First-principles data

Sn3Co8Sc5 (110) (Pm-3m, #221) | r2SCAN meta-GGA | surface energy 1.68 J/m2
Ru2OBr2Cl4 (401) (C2/m, #12) | r2SCAN+rVV10 | surface energy 0.17 J/m2
MoCo (P4/mmm), (101) surface | r2SCAN meta-GGA | surface energy 2.84 J/m2
ZrB2P2 (10-13) (P-6m2, #187) | r2SCAN meta-GGA | surface energy 1.13 J/m2
Fe8Nb3Zr (01-12) (P3m1, #156) | r2SCAN meta-GGA | surface energy 2.64 J/m2
InZnV6 (113) (P4/mmm, #123) | r2SCAN meta-GGA | surface energy 2.09 J/m2
Zr3O (21-30) (P6222, #180) | r2SCAN meta-GGA | surface energy 1.93 J/m2
TlSn2Sb (Pmmn), (101) surface | r2SCAN+rVV10 | surface energy 0.55 J/m2